| compound | symmetry | method | superconducting temperature by anisotropic Eliashberg theory [K] |
|---|---|---|---|
| NaSn₂Sb₂ | No. 166 | anisotropic Eliashberg theory in PBEsol | 2.3 |